compound & method & remark & edge-diffusion jump rate per path along the base of the step at 25 °C [s⁻¹] & edge-diffusion jump rate per path along the base of the step at 100 °C [s⁻¹] & edge-diffusion jump rate per path along the base of the step at 250 °C [s⁻¹] & edge-diffusion jump rate per path along the base of the step at 400 °C [s⁻¹] \\
\hline
single titanium adatom at an A-type step, with its square microfacet, on Cu(111) & transition-state theory on RPBE with r²SCAN+rVV10's prefactor & the same calculation in r2SCAN+rVV10 missed its lab check on barriers; the adatom is metastable, as it's lower once it enters or rearranges the surface & 6.6e+08 & 3.1e+09 & 1.8e+10 & 4.7e+10 \\